NbMo3S4Se4 (Pmm2, orthorhombic) by HSE06+D3(BJ) -> density of electronic states g(E) within roughly 0.4 eV on either side of the Fermi level 0.261 states/eV per atom
TaAu5 intermetallic (P4/mmm, tetragonal), neutral tantalum vacancy (V(Ta)), simulation box of 24 atoms by PBEsol -> density of electronic states g(E) within roughly 0.4 eV on either side of the Fermi level 0.449 states/eV per atom
Ti3W3Al2 (R32), Ta substituting for W, 1 in 12 by BLYP -> density of electronic states g(E) within roughly 0.4 eV on either side of the Fermi level 1.098 states/eV per atom
La2Y4Sn3O2 (lanthanum yttrium tin oxide) (I4/mmm, tetragonal) by WC (remark: doubtful: the average over energy may be far from the value at the Fermi level itself, and can even change the other way) -> density of electronic states g(E) within roughly 0.4 eV on either side of the Fermi level 0.548 states/eV per atom
AgCu2GaS4 (silver copper gallium sulfide) (I-42m, tetragonal), silicon dopant on a gallium site (Si(Ga)), 1 out of 4 by PBEsol -> density of electronic states g(E) within roughly 0.4 eV on either side of the Fermi level 0.575 states/eV per atom
Ga2AlAs3 (F222) by HSE06 -> density of electronic states g(E) within roughly 0.4 eV on either side of the Fermi level 0.286 states/eV per atom
CaMg5Sc4 intermetallic (P4/mmm, tetragonal), lutetium dopant on a scandium site (Lu(Sc)) (next to 8 Mg and 6 Sc), 1 out of 16 by LDA -> density of electronic states g(E) within roughly 0.4 eV on either side of the Fermi level 1.105 states/eV per atom
Sc3Ir2CoSn3 intermetallic (P-62m, hexagonal), neutral antisite tin on the iridium sublattice (Sn(Ir)), simulation box of 27 atoms by PBEsol (remark: doubtful) -> density of electronic states g(E) within roughly 0.4 eV on either side of the Fermi level 0.338 states/eV per atom
Ba4ZnAl intermetallic (P4/mmm, tetragonal), neutral interstitial aluminum (Al(i)), simulation box of 24 atoms by HSEsol -> density of electronic states g(E) within roughly 0.4 eV on either side of the Fermi level 0.762 states/eV per atom
Ti2PdAl8 intermetallic (P4/mmm, tetragonal), hafnium dopant on a titanium site (Hf(Ti)), 1 out of 8 by HSE06 -> density of electronic states g(E) within roughly 0.4 eV on either side of the Fermi level 0.363 states/eV per atom
FeAuSb4 (iron gold antimonide) (P2_1/c, monoclinic), palladium dopant on a gold site (Pd(Au)), 1 out of 4 by WC -> density of electronic states g(E) within roughly 0.4 eV on either side of the Fermi level 0.574 states/eV per atom
Pt3AuZn2 intermetallic (P4/mmm, tetragonal), neutral oxygen interstitial (O(i)), simulation box of 24 atoms by PBEsol -> density of electronic states g(E) within roughly 0.4 eV on either side of the Fermi level 0.375 states/eV per atom